Calculated properties

At the PBEsol level, Ag<sub>2</sub>CaGe<sub>2</sub> [I4/mmm] (remark: not checked against measurements) shows a product of bulk resistivity and electron mean free path for current along a, with constant mean free path of 18.0 ×10⁻¹⁶ Ω m², a product of bulk resistivity and electron mean free path for current along c, with constant mean free path of 11.4 ×10⁻¹⁶ Ω m² and a product of bulk resistivity and electron mean free path, averaged over current directions, with constant mean free path of 15.1 ×10⁻¹⁶ Ω m².

At the HSE06 level, Ga<sub>2</sub>NiCa [Cmcm] (r2SCAN structure, axes a < c < b) shows a product of bulk resistivity and electron mean free path for current along a, with constant mean free path of 12.2 ×10⁻¹⁶ Ω m², a product of bulk resistivity and electron mean free path for current along b, with constant mean free path of 18.3 ×10⁻¹⁶ Ω m², a product of bulk resistivity and electron mean free path for current along c, with constant mean free path of 10.1 ×10⁻¹⁶ Ω m² and a ρλ product (constant mean free path, from the direction-averaged conductivity) of 12.7 ×10⁻¹⁶ Ω m².

At the PBEsol level, Al<sub>2</sub>Ca<sub>3</sub>Ge<sub>2</sub> [Immm] (r2SCAN structure, axes a < b < c) shows a product of bulk resistivity and electron mean free path for current along a, with constant mean free path of 22.8 ×10⁻¹⁶ Ω m², a product of bulk resistivity and electron mean free path for current along b, with constant mean free path of 31.2 ×10⁻¹⁶ Ω m², a product of bulk resistivity and electron mean free path for current along c, with constant mean free path of 258 ×10⁻¹⁶ Ω m² and a ρλ product (constant mean free path, from the direction-averaged conductivity) of 37.6 ×10⁻¹⁶ Ω m².

According to r2SCAN, Ag<sub>5</sub>RbSe<sub>3</sub> [P4/nbm] (r2SCAN structure) (remark: its Fermi surface is small, so slight doping could change this greatly) has a product of bulk resistivity and electron mean free path for current along a, with constant mean free path of 375 ×10⁻¹⁶ Ω m², a product of bulk resistivity and electron mean free path for current along c, with constant mean free path of 791 ×10⁻¹⁶ Ω m² and a ρλ product (constant mean free path, from the direction-averaged conductivity) of 455 ×10⁻¹⁶ Ω m².